Relaxed structures from a DFT study of interstitial F at the Si core of the 90° Shockley partial in SiC (F-43m)

They can include metastable forms and reference structures, such as a clean host or a free molecule. Learned potentials proposed many of the starting structures, and made any amorphous part.

The defect in the dipole's cell (C288FSi288, net moment 1 μB), relaxed in r2SCAN:
577
Lattice="15.0888 -15.1411 0.0158 16.9147 15.1411 -0.0209 0 0 12.3218" pbc="T T T"
C 15.703 -12.927 0.013
Si 17.451 -12.284 0.017
C 12.053 -10.415 0.012
C 17.391 -10.397 0.011
Si 13.835 -9.778 0.012
C 8.442 -7.883 0.019
C 13.823 -7.883 0.007
Si 15.607 -7.253 0.006
C 15.646 -5.363 0.003
C 20.928 -5.38 0.005
Si 22.701 -4.787 0.021
Si 6.6 -4.694 0.014
C 22.755 -2.902 0.023
C 27.845 -2.92 0.008
C 6.52 -2.8 0.011
Si 2.87 -2.196 0.015
C 2.608 -0.308 0.038
Si 0.804 0.321 0.008
Si 6.009 0.385 0.035
Si 11.096 0.432 0.037
C 16.286 2.213 -0.006
C 27.267 2.157 0.007
Si 29.042 2.829 -0.004
C 12.854 4.743 0
C 18.155 4.734 -0.001
C 23.55 4.682 0.029
Si 25.352 5.332 0.006
Si 14.624 5.368 -0.001
Si 19.951 5.355 0.004
C 9.338 7.237 -0.003
C 14.631 7.247 0.004
C 19.966 7.253 0.003
Si 11.102 7.847 0.018
Si 16.397 7.884 -0.001
Si 21.755 7.888 0.008
C 11.081 9.71 0.046
C 16.36 9.771 -0.004
C 21.728 9.79 -0.001
Si 12.826 10.351 0.005
Si 18.124 10.407 -0.006
C 18.026 12.297 -0.012
Si 14.469 12.905 -0.016
Si 23.546 2.757 0.065
Si 24.525 -2.325 0.17
C 25.059 -0.502 0.606
C 26.591 -0.496 1.317
Si 8.625 0.569 1.331
C 13.05 -12.936 1.549
C 20.024 -10.361 1.538
C 11.131 -7.888 1.549
C 16.491 -7.884 1.546
C 21.773 -7.878 1.539
Si 12.929 -7.253 1.548
Si 23.545 -7.295 1.549
Si 18.26 -7.249 1.545
C 12.967 -5.352 1.545
C 18.294 -5.368 1.542
Si 20.068 -4.752 1.544
Si 9.36 -4.676 1.52
Si 14.773 -4.729 1.543
C 20.154 -2.869 1.537
C 9.393 -2.775 1.481
C 14.886 -2.836 1.543
Si 11.334 -2.165 1.529
Si 16.703 -2.204 1.536
C 22.178 -0.382 1.488
C 16.952 -0.318 1.524
Si 18.772 0.311 1.497
Si 30.171 0.31 1.514
C 3.25 2.231 1.541
C 13.647 2.22 1.535
C 18.965 2.2 1.526
C 8.402 2.372 1.501
Si 20.798 2.805 1.533
Si 4.968 2.913 1.528
Si 10.184 2.917 1.525
Si 15.428 2.851 1.535
C 15.494 4.735 1.539
C 20.847 4.709 1.543
C 26.244 4.666 1.541
C 10.214 4.774 1.532
Si 6.689 5.409 1.514
Si 11.982 5.37 1.542
Si 17.275 5.368 1.539
C 17.288 7.258 1.54
Si 13.744 7.867 1.546
Si 19.069 7.89 1.541
C 13.712 9.744 1.548
C 19.038 9.786 1.537
Si 15.46 10.392 1.537
Si 20.818 10.431 1.538
C 15.368 12.278 1.526
Si 17.106 12.928 1.526
C 16.883 14.82 1.523
Si 14.81 -12.296 1.554
C 14.736 -10.406 1.551
Si 11.131 -9.804 1.554
Si 16.503 -9.771 1.55
Si 7.541 -7.234 1.561
C 23.543 -5.447 1.558
C 7.542 -5.307 1.551
Si 25.292 -4.841 1.624
C 3.818 -2.813 1.56
Si 21.928 -2.272 1.552
Si 26.966 -2.332 1.555
Si 5.603 -2.142 1.571
C 5.309 -0.252 1.629
C 11.769 -0.288 1.588
Si 3.464 0.344 1.576
Si 13.525 0.332 1.559
Si 26.269 2.727 1.553
Si 22.654 5.328 1.568
C 11.986 7.234 1.554
C 22.665 7.25 1.551
C 25.265 -2.998 1.714
C 24.386 2.107 1.657
Si 23.925 0.232 1.869
C 9.086 -0.285 2.935
Si 8.59 -2.125 3.035
C 29.276 -0.338 3.013
Si 21.348 0.268 3.018
Si 27.401 0.263 2.965
Si 7.551 2.98 3.049
C 15.709 -12.927 3.094
Si 17.457 -12.285 3.1
C 12.05 -10.423 3.091
C 17.391 -10.401 3.091
Si 13.833 -9.783 3.089
Si 19.144 -9.756 3.087
C 8.442 -7.885 3.098
C 13.824 -7.888 3.086
C 19.13 -7.886 3.085
Si 15.608 -7.256 3.085
Si 20.893 -7.271 3.082
Si 10.238 -7.235 3.088
C 15.648 -5.367 3.081
C 20.904 -5.415 3.084
C 10.259 -5.312 3.078
Si 22.671 -4.846 3.091
Si 12.082 -4.708 3.086
Si 17.434 -4.735 3.081
Si 6.648 -4.641 3.095
C 22.68 -3.02 3.088
C 27.848 -2.906 3.102
C 12.171 -2.808 3.094
C 17.541 -2.848 3.076
C 6.637 -2.67 3.097
Si 2.862 -2.199 3.094
Si 14.031 -2.195 3.085
Si 19.331 -2.223 3.074
C 2.613 -0.307 3.099
C 14.309 -0.312 3.107
C 19.556 -0.335 3.054
Si 0.815 0.322 3.077
Si 16.116 0.322 3.081
Si 10.862 0.356 3.072
C 11.007 2.238 3.059
C 16.287 2.211 3.073
C 21.662 2.157 3.095
C 27.243 2.162 3.066
C 5.808 2.358 3.082
Si 18.089 2.841 3.07
Si 29.031 2.818 3.063
Si 12.786 2.854 3.072
C 12.843 4.732 3.081
C 18.159 4.734 3.076
C 23.546 4.681 3.129
C 7.569 4.822 3.057
Si 25.352 5.328 3.088
Si 9.34 5.395 3.072
Si 14.616 5.361 3.08
Si 19.957 5.358 3.082
C 9.338 7.248 3.08
C 14.627 7.242 3.084
C 19.975 7.263 3.081
Si 11.106 7.843 3.1
Si 16.394 7.881 3.08
Si 21.77 7.904 3.086
C 11.091 9.695 3.128
C 16.357 9.768 3.077
C 21.758 9.828 3.078
Si 12.826 10.355 3.094
Si 18.121 10.405 3.075
C 18.022 12.294 3.068
Si 14.464 12.915 3.057
Si 6.001 0.507 3.227
Si 23.535 2.757 3.186
Si 24.36 -2.35 3.266
C 23.85 -0.515 3.73
Si 8.097 0.509 4.287
C 22.313 -0.503 4.403
C 26.735 -0.382 4.549
C 13.035 -12.94 4.625
Si 14.804 -12.301 4.632
C 14.732 -10.411 4.631
C 20.024 -10.36 4.638
Si 11.15 -9.783 4.632
Si 16.5 -9.774 4.631
C 11.141 -7.877 4.626
C 16.488 -7.888 4.626
C 21.774 -7.873 4.626
Si 12.936 -7.25 4.625
Si 18.257 -7.254 4.624
Si 23.546 -7.285 4.637
Si 7.544 -7.232 4.639
C 12.975 -5.355 4.62
C 18.289 -5.376 4.622
C 23.545 -5.43 4.643
C 7.549 -5.3 4.636
Si 20.062 -4.766 4.622
Si 9.366 -4.666 4.627
Si 14.778 -4.732 4.621
C 20.141 -2.893 4.618
C 3.803 -2.831 4.628
C 14.893 -2.844 4.617
C 9.403 -2.735 4.629
Si 21.911 -2.329 4.61
Si 26.96 -2.274 4.632
Si 11.299 -2.154 4.646
Si 16.706 -2.206 4.616
Si 5.572 -2.146 4.635
C 16.951 -0.32 4.614
Si 13.44 0.337 4.639
Si 18.752 0.315 4.598
Si 30.149 0.308 4.574
C 3.246 2.229 4.63
C 13.635 2.22 4.614
C 18.953 2.205 4.614
C 8.429 2.324 4.561
Si 15.424 2.845 4.612
Si 20.779 2.82 4.62
Si 26.339 2.806 4.639
Si 4.967 2.913 4.633
Si 10.189 2.902 4.6
C 15.492 4.733 4.618
C 20.84 4.72 4.627
C 26.279 4.711 4.624
C 10.212 4.766 4.608
Si 22.648 5.341 4.65
Si 6.691 5.411 4.606
Si 11.981 5.368 4.624
Si 17.274 5.364 4.617
C 11.985 7.233 4.637
C 17.288 7.254 4.619
C 22.664 7.259 4.632
Si 13.746 7.865 4.626
Si 19.069 7.886 4.621
C 13.715 9.739 4.627
C 19.034 9.779 4.615
Si 15.46 10.394 4.616
Si 20.813 10.421 4.617
C 15.367 12.284 4.604
Si 17.107 12.93 4.605
C 16.883 14.823 4.59
Si 25.301 -4.829 4.682
C 25.279 -2.977 4.739
C 5.16 -0.282 4.695
C 11.576 -0.267 4.679
Si 3.413 0.335 4.655
C 24.559 2.141 4.741
Si 24.991 0.258 4.954
C 7.822 -0.281 5.994
Si 21.523 0.26 6.045
Si 19.344 -2.22 6.149
Si 8.322 -2.138 6.105
C 14.308 -0.316 6.149
C 19.649 -0.338 6.096
C 29.359 -0.341 6.129
Si 16.107 0.322 6.143
Si 27.567 0.262 6.083
C 21.695 2.158 6.136
Si 7.582 2.934 6.117
C 7.574 4.791 6.135
Si 9.341 5.387 6.148
C 18.027 12.298 6.149
Si 14.469 12.906 6.145
C 15.703 -12.927 6.175
Si 17.451 -12.284 6.179
C 12.054 -10.417 6.173
C 17.39 -10.397 6.173
Si 13.835 -9.78 6.172
Si 19.142 -9.74 6.169
C 8.443 -7.88 6.18
C 13.825 -7.886 6.167
C 19.135 -7.867 6.166
Si 15.608 -7.256 6.166
Si 20.903 -7.25 6.165
Si 10.243 -7.241 6.167
C 15.649 -5.366 6.162
C 20.927 -5.379 6.167
C 10.274 -5.328 6.154
Si 22.701 -4.788 6.182
Si 6.601 -4.694 6.176
Si 12.094 -4.717 6.159
Si 17.435 -4.734 6.161
C 22.756 -2.902 6.184
C 27.845 -2.919 6.169
C 6.524 -2.802 6.172
C 12.202 -2.825 6.152
C 17.547 -2.846 6.155
Si 2.871 -2.196 6.177
Si 14.042 -2.2 6.155
C 2.611 -0.309 6.201
Si 0.806 0.321 6.17
Si 6.044 0.362 6.195
C 16.282 2.211 6.153
C 27.267 2.156 6.168
C 5.868 2.258 6.155
C 11.068 2.345 6.15
Si 18.084 2.843 6.152
Si 23.547 2.757 6.226
Si 29.042 2.828 6.157
Si 12.823 2.896 6.156
C 18.155 4.734 6.159
C 23.55 4.684 6.19
C 12.866 4.762 6.163
Si 25.352 5.332 6.167
Si 14.629 5.376 6.161
Si 19.951 5.356 6.165
C 9.338 7.241 6.157
C 14.635 7.253 6.165
C 19.966 7.254 6.164
Si 11.103 7.85 6.179
Si 16.399 7.887 6.16
Si 21.756 7.889 6.169
C 11.081 9.712 6.207
C 16.361 9.773 6.157
C 21.73 9.79 6.16
Si 12.827 10.353 6.166
Si 18.125 10.408 6.155
Si 24.525 -2.326 6.331
Si 10.918 0.498 6.291
C 25.059 -0.502 6.767
Si 8.822 0.503 7.359
C 26.591 -0.496 7.478
C 9.415 -2.727 7.613
C 22.178 -0.382 7.649
Si 18.779 0.312 7.65
C 8.447 2.319 7.64
C 13.049 -12.937 7.71
Si 14.81 -12.296 7.715
C 14.736 -10.407 7.712
C 20.026 -10.366 7.696
Si 11.132 -9.805 7.714
Si 16.502 -9.771 7.711
C 11.132 -7.89 7.708
C 16.49 -7.884 7.707
C 21.773 -7.881 7.7
Si 12.932 -7.257 7.707
Si 23.545 -7.295 7.711
Si 7.546 -7.229 7.723
Si 18.26 -7.249 7.706
C 12.972 -5.357 7.703
C 18.293 -5.367 7.703
C 23.542 -5.447 7.719
C 7.551 -5.294 7.712
Si 20.068 -4.751 7.706
Si 9.371 -4.66 7.673
Si 14.777 -4.732 7.702
C 20.154 -2.867 7.698
C 3.821 -2.813 7.72
C 14.893 -2.841 7.696
Si 21.928 -2.272 7.713
Si 26.966 -2.331 7.716
Si 11.35 -2.153 7.679
Si 16.709 -2.204 7.692
Si 5.607 -2.145 7.736
C 11.776 -0.3 7.727
C 16.965 -0.318 7.67
Si 3.474 0.344 7.733
Si 13.523 0.326 7.704
Si 30.171 0.31 7.675
C 3.254 2.229 7.7
C 13.653 2.219 7.695
C 18.969 2.201 7.684
Si 26.269 2.728 7.714
Si 15.431 2.85 7.696
Si 20.8 2.806 7.692
Si 4.975 2.905 7.686
Si 10.199 2.947 7.684
C 15.497 4.736 7.7
C 20.849 4.711 7.703
C 26.244 4.666 7.701
C 10.218 4.795 7.698
Si 22.656 5.331 7.729
Si 6.692 5.404 7.673
Si 11.988 5.38 7.703
Si 17.276 5.368 7.7
C 11.988 7.242 7.716
C 17.29 7.259 7.701
C 22.668 7.254 7.712
Si 13.747 7.871 7.707
Si 19.071 7.891 7.702
C 13.713 9.747 7.709
C 19.039 9.787 7.698
Si 15.461 10.394 7.698
Si 20.819 10.431 7.699
C 15.369 12.279 7.686
Si 17.107 12.929 7.687
C 16.883 14.82 7.684
Si 25.292 -4.841 7.785
C 5.328 -0.257 7.787
C 24.386 2.107 7.817
C 25.264 -2.998 7.875
Si 23.925 0.232 8.03
C 9.121 -0.274 9.102
Si 27.401 0.264 9.126
Si 19.144 -9.757 9.245
C 13.824 -7.888 9.248
C 19.13 -7.886 9.245
Si 15.607 -7.256 9.247
Si 20.893 -7.271 9.242
Si 10.239 -7.233 9.245
C 15.648 -5.366 9.243
C 20.904 -5.415 9.245
C 10.262 -5.31 9.23
Si 12.087 -4.71 9.241
Si 17.433 -4.734 9.242
C 22.679 -3.02 9.249
C 12.187 -2.816 9.236
C 17.541 -2.846 9.237
Si 14.046 -2.192 9.236
Si 19.331 -2.221 9.235
Si 8.609 -2.11 9.194
C 14.365 -0.313 9.231
C 19.557 -0.333 9.213
C 29.276 -0.338 9.174
Si 0.817 0.322 9.236
Si 16.144 0.322 9.225
Si 21.348 0.269 9.178
Si 10.916 0.351 9.238
C 11.019 2.242 9.213
C 16.298 2.213 9.231
C 27.242 2.162 9.227
C 5.815 2.352 9.237
Si 18.096 2.843 9.23
Si 29.031 2.818 9.224
Si 7.569 2.949 9.183
Si 12.796 2.856 9.23
C 12.847 4.735 9.241
C 18.162 4.737 9.237
C 7.574 4.803 9.207
Si 25.353 5.329 9.249
Si 9.339 5.396 9.234
Si 14.62 5.363 9.24
Si 19.959 5.36 9.243
C 9.337 7.249 9.244
C 14.628 7.243 9.244
C 19.977 7.265 9.241
Si 16.396 7.882 9.241
Si 21.772 7.907 9.248
C 16.358 9.769 9.238
C 21.761 9.83 9.239
Si 18.122 10.406 9.236
C 18.023 12.295 9.228
Si 14.464 12.915 9.218
C 15.71 -12.927 9.254
Si 17.457 -12.285 9.258
C 12.05 -10.423 9.252
C 17.391 -10.401 9.251
Si 13.833 -9.782 9.251
C 8.443 -7.884 9.259
Si 22.67 -4.846 9.252
Si 6.652 -4.636 9.259
C 27.848 -2.906 9.264
C 6.643 -2.666 9.257
Si 2.863 -2.199 9.254
C 2.617 -0.307 9.255
C 21.663 2.158 9.256
Si 23.535 2.758 9.346
C 23.547 4.682 9.29
Si 11.106 7.843 9.262
C 11.09 9.696 9.29
Si 12.826 10.355 9.255
Si 24.359 -2.35 9.428
Si 6.01 0.501 9.387
C 23.849 -0.515 9.892
Si 8.097 0.516 10.444
C 22.311 -0.502 10.564
C 26.735 -0.382 10.71
Si 30.15 0.308 10.734
C 8.422 2.329 10.722
Si 10.181 2.891 10.745
C 16.884 14.823 10.749
C 13.035 -12.94 10.786
Si 14.804 -12.301 10.792
C 14.732 -10.41 10.792
C 20.023 -10.359 10.794
Si 11.149 -9.781 10.793
Si 16.5 -9.773 10.791
C 11.141 -7.875 10.786
C 16.487 -7.887 10.788
C 21.775 -7.877 10.783
Si 18.257 -7.253 10.784
Si 23.545 -7.285 10.799
Si 7.542 -7.233 10.8
Si 12.935 -7.248 10.787
C 12.973 -5.352 10.781
C 18.288 -5.374 10.783
C 23.545 -5.431 10.805
C 7.545 -5.307 10.796
Si 20.061 -4.765 10.783
Si 25.301 -4.829 10.844
Si 9.361 -4.672 10.779
Si 14.776 -4.729 10.782
C 20.139 -2.892 10.779
C 3.803 -2.83 10.788
C 9.396 -2.77 10.764
C 14.893 -2.838 10.779
Si 21.91 -2.329 10.771
Si 26.96 -2.274 10.794
Si 16.706 -2.202 10.778
Si 5.573 -2.145 10.797
Si 11.332 -2.15 10.782
C 11.767 -0.251 10.757
C 16.957 -0.316 10.776
Si 3.41 0.336 10.813
Si 13.535 0.343 10.754
Si 18.755 0.316 10.761
C 3.245 2.23 10.787
C 13.657 2.227 10.769
C 18.955 2.207 10.775
Si 20.78 2.82 10.781
Si 26.339 2.807 10.8
Si 4.965 2.916 10.785
Si 15.437 2.853 10.772
C 15.497 4.737 10.779
C 20.841 4.72 10.788
C 26.279 4.711 10.784
C 10.212 4.757 10.77
Si 22.648 5.341 10.811
Si 6.692 5.405 10.756
Si 11.979 5.363 10.782
Si 17.278 5.367 10.779
C 11.985 7.229 10.798
C 17.289 7.256 10.78
C 22.663 7.258 10.793
Si 13.745 7.863 10.786
Si 19.069 7.887 10.782
C 13.714 9.737 10.788
C 19.035 9.78 10.776
Si 15.46 10.394 10.777
Si 20.813 10.422 10.778
C 15.367 12.283 10.765
Si 17.107 12.93 10.765
C 25.279 -2.977 10.9
C 5.156 -0.279 10.852
C 24.558 2.141 10.903
Si 24.99 0.258 11.115
F 10.016 -0.843 12.219
C 7.776 -0.233 12.198
Si 21.52 0.26 12.209
Si 27.567 0.262 12.244
Si 19.143 -9.74 12.327
C 19.135 -7.867 12.326
Si 20.904 -7.252 12.323
Si 10.241 -7.24 12.327
C 10.269 -5.331 12.315
Si 12.088 -4.713 12.32
Si 17.434 -4.733 12.323
C 12.2 -2.818 12.316
C 17.544 -2.844 12.319
Si 14.042 -2.193 12.319
Si 19.342 -2.22 12.312
Si 8.321 -2.129 12.274
C 14.322 -0.308 12.318
C 19.644 -0.337 12.261
C 29.359 -0.341 12.29
Si 16.114 0.323 12.311
C 21.694 2.158 12.298
C 5.85 2.274 12.315
C 11.033 2.28 12.299
Si 18.086 2.844 12.314
Si 7.563 2.95 12.269
Si 12.818 2.874 12.31
C 7.57 4.799 12.293
Si 9.34 5.382 12.308
